DFT results

crystal; symmetry; case; method; remark; result; observed
TiNb3C2Ge2; P3m1; neutral interstitial carbon, 32-atom cell; HSE06 hybrid DFT; -; average DOS within approximately ±0.4 eV of the Fermi level 0.340 states/eV per atom; -
Ca2Ti2SnO8 (calcium titanium tin oxide); C2/m; (1 1 0) slab, 15.8 Å film; DFT (PBEsol); -; electron affinity 3.17 eV; -
Sr-Mg-Au compound SrMgAu5; I-4m2; (1 0 0) slab, 14.3 Å film; HSE06 hybrid DFT; -; average DOS within approximately ±0.2 eV of the Fermi level 0.225 states/eV per atom; -
IrNi3Se8 (iridium nickel selenide); -; neutral nickel vacancy defect in a sheet, 36-atom cell; HSE06 hybrid DFT; -; work function 5.39 eV; -
ThSe2Cl2; C2/m; atomically thin sheet, 2 layers; vdW-DF-cx; -; electron affinity 4.43 eV; -
Hf2ZnC (hafnium zinc carbide); Cmcm; -; r2SCAN meta-GGA; -; enthalpy of formation -0.72 eV atom⁻¹; -
Ti4SiGeW2C8; Cm; -; r2SCAN meta-GGA; -; "mean interatomic distance between silicon and its 4 nearest neighbouring atoms 1.929 Å; mean interatomic distance between germanium and its 4 nearest neighbouring atoms 2.013 Å"; -
Pt-Cu-Zn compound Pt6Cu2Zn; Fmmm; -; DFT (PBEsol); -; volume per atom 14.0 Å^3/atom; -
Ta-W-Au compound TaW5Au2; P-4m2; -; r2SCAN meta-GGA; doubtful; mixing energy relative to W3Au and Ta3Au in the Pm-3n structure -7.058 meV per atom; -
Ba-Sr-Au compound Ba4SrAu; P21/m; gallium replacing gold, 1 in 4; MS-B86bl; doubtful: the moment doesn't fit the electron count, so bands are partly filled on this k-mesh; computed HOMO-LUMO energy gap ΔEHL 0.000 eV; -
ordered Cd0.4Zn0.6S0.4Te0.6; Cm; gallium replacing cadmium (next to 4 Te), 1 in 6; DFT-LDA; doubtful: it includes the strain energy of another functional's geometry; substitutional energy 0.52 eV; -
Nb-Al-Sn compound Nb12Al3Sn; Pmmm; neutral aluminum vacancy defect (site 1 of 2), 32-atom cell; r2SCAN meta-GGA; -; average DOS within approximately ±0.4 eV of the Fermi level 1.122 states/eV per atom; -
LuYO4 (lutetium yttrium oxide); Cm; (0 1 0) slab, 3.6 Å film; r2SCAN meta-GGA; -; electron affinity 1.68 eV; -
Ir-Rh-In compound IrRh2In3; -; thin (010)-oriented layer, about 13 Å thick ({110} on the underlying cubic axes), with Zn for the outermost In; DFT (PBEsol); -; average DOS within approximately ±0.2 eV of the Fermi level 0.456 states/eV per atom; -
ordered In0.6Ga0.4Te(1 0 0); I4/mmm; 8.6 Å film; r2SCAN meta-GGA; -; work function 4.63 eV; -
TiPo(10-10); P63/mmc; 12.9 Å film; HSE06 hybrid DFT; -; average DOS within approximately ±0.2 eV of the Fermi level 0.323 states/eV per atom; -
ZrAg5; P4/mmm; -; DFT (PBEsol); -; average DOS within approximately ±0.2 eV of the Fermi level 0.458 states/eV per atom; -
Ca-La-Zn-Ga compound Ca2LaZn2Ga2; R-3m; -; DFT (PBEsol); -; average DOS within approximately ±0.4 eV of the Fermi level 0.561 states/eV per atom; -
lanthanum fluorosulfide; P-6m2; -; HSE06 hybrid DFT; -; "length of lattice vector a 4.127 Å; c lattice constant 4.023 Å; density ρ 5.315 g/cm³; average nearest-neighbor distance 2.628 Å; shortest interatomic distance 2.383 Å"; LaSF (tetragonal PbFCl type, P4/nmm): density 5.581 g/cm³ (X-ray density)
KSeO4; P-1; -; HSE06 hybrid DFT; -; volume per atom 18.2 Å^3/atom; -
BiSc2SbTe6; -; phosphorus replacing tellurium (site 1 of 6) in a sheet, 1 in 12; DFT-LDA; doubtful: the moment doesn't fit the electron count, so bands are partly filled on this k-mesh; "cell spin magnetic moment 0.778 Bohr magnetons; largest local magnetic moment (spin contribution) 0.167 Bohr magnetons"; -
Ce-Ir-In compound CeIrIn5; P4/mmm; manganese replacing iridium, 1 in 4; vdW-DF-cx; doubtful; cell spin magnetic moment 5.53 Bohr magnetons; -
V-Au compound V2Au3; P4/nmm; -; HSE06 hybrid DFT; -; largest local magnetic moment (spin contribution) 1.976 Bohr magnetons; -
La2AgZn4Ge3 (lanthanum silver zinc germanide); P-4m2; neutral zinc vacancy defect (site 3 of 3), 30-atom cell, from the pure elements; r2SCAN meta-GGA; -; E_form 0.65 eV; -
Ti-W-Co-Ni compound TiWCo4Ni2; Pmm2; -; DFT (PBEsol); -; "length of lattice vector a 3.538 Å; b-axis length 3.595 Å; c lattice constant 7.050 Å; density ρ 10.83 g/cm³; average nearest-neighbor distance 2.483 Å; mean interatomic distance between tungsten and its 12 nearest neighbouring atoms 2.502 Å"; -
Ba2Sr2P2O; I4/mmm; (100) surface, 12.1 Å film; r²SCAN+D4; -; γ_surf 0.91 J/m^2; -
CrCaP2O7; P-1; -; PBEsol+DMFT; not the ground state; "largest local d moment surviving at long times in the paramagnet 3.918 Bohr magnetons; instantaneous d-shell moment (maximum over sites) 3.963 Bohr magnetons"; -
VTiNb2S2O6; Amm2; -; r2SCAN meta-GGA; -; largest local magnetic moment (spin contribution) 1.645 Bohr magnetons; -
YNbSi (yttrium niobium silicide); P4/nmm; (1 0 0) slab, 13.9 Å film; SCAN+rVV10; -; average DOS within approximately ±0.2 eV of the Fermi level 0.956 states/eV per atom; -
Sr-Mg-Ag-Al compound SrMgAgAl2; Imm2; (0 1 0) slab, 6.8 Å film; DFT (PBEsol); -; average DOS within approximately ±0.2 eV of the Fermi level 0.660 states/eV per atom; -
B20 AlPt; -; iridium replacing aluminum, 1 in 32; SevenNet-l3i5 (machine-learned potential); -; substitutional energy 2.56 eV; -
CrCo2Ge (chromium cobalt germanide); Fm-3m; -; SCAN+rVV10; -; "average DOS within approximately ±0.4 eV of the Fermi level 0.449 states/eV per atom; spin polarization near EF 86.35 %; largest local magnetic moment (spin contribution) 2.206 Bohr magnetons"; -